Calculated properties

Compound  System  Theory  Largest change in C-N bond length on adsorption [Å]
Ta(NMe2)5 adsorbed on bare Cu2O(111)  coverage 0.81 per nm², intact  r2SCAN+rVV10  0.041